We ran DFT-PBEsol on vacancy-compensated Ho-doped Pca2₁ Hf0.5Zr0.5O2, Ho on 18.8% of cation sites and vacancies on 4.69% of O sites (stress-free, one quasi-random Hf13Zr13Ho6O61 cell) (remark: the polar phase is strongly distorted; a more distorted form of the stress-free polar phase is lower) and found that its mean static dielectric constant at fixed strain is 28.2, its static dielectric tensor component ε11 at fixed strain, with 1 along the long axis a is 24.2, its static relative permittivity εr along the b axis at constant strain is 26.9 and its polar-axis (c) static dielectric constant, strain-clamped is 33.6.
When La/W co-substituted HfO2 (monoclinic, P21/c) with cation fractions of 6.25% and 3.12%, respectively (stress-free, one quasi-random Hf29La2WO64 cell) is calculated with DFT-PBEsol, the mean static dielectric constant at fixed strain is 19.8, the lowest principal clamped static permittivity ε^S is 16.0, the intermediate principal static κ at fixed strain is 20.6 and the highest principal static relative permittivity at constant strain is 23.0.
We ran DFT (LDA) on anatase-phase TiO2 in which 1 Mg and 1 W replace Ti atoms in a cell of 16 formula units (lowest arrangement found, stress-free, space group Pmm2, the ideal anatase cell's axes a ≤ b, single domain at 0 K and fixed strain) (remark: the same calculation in r2SCAN+rVV10 missed its lab check) and found that its directionally averaged static relative permittivity εr is 41.7, its static κ along the a axis is 56.9, its static permittivity in the b direction is 44.3 and its static permittivity εc is 24.0.
When 3.12 cat.% La + 3.12 cat.% Sc co-doped tetragonal ZrO2 (P42/nmc) with compensating O vacancies on 1.56% of O sites (stress-free, one quasi-random Zr30LaScO63 cell) is calculated with DFT-PBEsol (remark: the same calculation in r2SCAN+rVV10 missed its lab check), the mean static dielectric constant at fixed strain is 48.9, the lowest principal clamped static permittivity ε^S is 21.9, the intermediate principal static κ at fixed strain is 61.1 and the highest principal static relative permittivity at constant strain is 63.6.